Simulation summary

Compound  Space group  Functional  Remark  Formation energy [eV per atom]
Ca2Mg2SiGe  Imma  r²SCAN  -  -0.56
monoclinic Sn$_3$SiGe$_2$N$_8$  #8  r²SCAN  doubtful: two programs disagree under PBEsol  -0.04
Sr2Bi2O2S3  C2/m  GGA-PBEsol  -  -1.59
Sr2TiSnO6  Fm-3m  AM05  -  -2.76